interstitial F at the Σ3 (112)[1-10] symmetric tilt grain boundary in fluorite CoSi2 (one solute atom per 1.04 nm²) was studied in GGA-PBEsol (remark: not checked against measurements), where its segregation energy from its most stable form, which pushes one Co off its site into an interstice, in bulk CoSi2 (negative if bound) (most stable site) equals -1.44 eV. interstitial N at the coincidence interface of Si-terminated CoSi2(111) with N-terminated wurtzite AlN(000-1) (solute coverage 1 atom per 1.10 nm², 9:13 coincidence cell, 13.9° rotation, AlN strained 0.7% and 0.7%) was studied in RPBE (remark: not checked against measurements; an idealized interface, with no sites tried inside the AlN), where its segregation energy from its most stable form, which pushes one Co off its site into an interstice, in bulk CoSi2 (negative if bound) (most stable site) equals -2.29 eV.